DFT results

formula & symmetry & case & measured & method & remark & result \\
\hline
HfSSe & - & neutral Se-on-Hf antisite (Se_Hf) (next to 2 S and 4 Se) in a sheet, calculated in a cell of 36 atoms & - & EV93 & - & electron affinity 4.44 eV \\
tetragonal SnTe3 & P4/mmm, no. 123 & (110) face, 12.6 Å thin film & - & MS-PBEl & doubtful: it includes the strain energy of another functional's geometry & surface formation energy 0.11 J m-2 \\
tetragonal Pb2BeMgP4 & I-4, no. 82 & - & - & SG4 & - & enthalpy of formation 0.02 eV/atom \\
tetragonal Bi2Ti2Sr2OF2 & I4/mmm, no. 139 & - & - & BEEF-vdW & - & calculated energy band gap 0.00 eV \\
MnAgZn & P4/nmm & neutral Mn-on-Zn antisite, 24-atom cell, from the pure elements & - & vdW-DF2 & doubtful: it includes the strain energy of another functional's geometry & formation enthalpy 1.91 eV \\
LiGaSi & F-43m & (110) surface, 4.1 Å film & - & HSE06 & - & calculated energy band gap 0.36 eV \\
rhombohedral ZnSe & R3m, no. 160 & (11-20) face, 4.0 Å thin film & ZnSe (F-43m): surface energy = 0.6 J/m² ((110) face, fracture energy, fracture experiments) & LDA & doubtful: it includes the strain energy of another functional's geometry & surface formation energy 0.41 J m-2 \\
tetragonal AlAg2BO4 & I-4, no. 82 & (100) face, 4.8 Å thin film & - & r2SCAN+rVV10 & - & electron affinity 3.27 eV \\
orthorhombic Mg8PSe7 & Imma, no. 74 & intermediate defect pair & - & SCAN+rVV10 & - & cell spin magnetic moment 2 μ_B; maximum spin magnetic moment on a single atom 0.326 μ_B \\
Sr2AlNbO6 & I4/m & neutral O interstitial, 40-atom cell, from the pure elements & - & HSE06 & doubtful: it includes the strain energy of another functional's geometry & formation enthalpy 2.11 eV \\
Ni2GeO4 & Fd-3m & Be substituting for Ni, 1 in 8 & - & r²SCAN & - & lattice parameter a 8.171 Å; ⟨d_NN⟩ (dopant site, 6-fold coordination) 1.978 Å; per-atom volume change ΔV/V_0 -1.878 % \\
orthorhombic Ag3PTe4 & Pmn2_1, no. 31 & - & - & HSE06 & - & calculated HOMO-LUMO energy gap ΔE_HL 0.752 eV \\
monoclinic Cu6PdPt5 & P2/m, no. 10 & Co-for-Pt substitution (Co_Pt) (next to 8 Cu and 4 Pt), 1-in-10 replacement & - & HSE06 & doubtful: it includes the strain energy of another functional's geometry & substitution energy -0.29 eV \\
trigonal ZrTaCSn & P-3m1, no. 164 & (10-10) face, 11.4 Å thin film & - & vdW-DF-C09 & doubtful: it includes the strain energy of another functional's geometry & surface formation energy 2.81 J m-2 \\
Sb2SSe2 & Cm & - & - & r2SCAN+D3(BJ) & - & arithmetic mean of the Voigt and Reuss shear moduli 21.74 GPa; aggregate Young's modulus Y (VRH) 54.20 GPa; ν_VRH 0.247 \\
rhombohedral AlPd6La2 & R-3m, no. 166 & (10-11) face, 9.6 Å thin film & - & HSE06 & - & calculated energy band gap 0.00 eV \\